compound, symmetry, functional, calculated band gap [eV]
C4Hf3O2S2Zr5, Pm, SCAN+rVV10, 0.00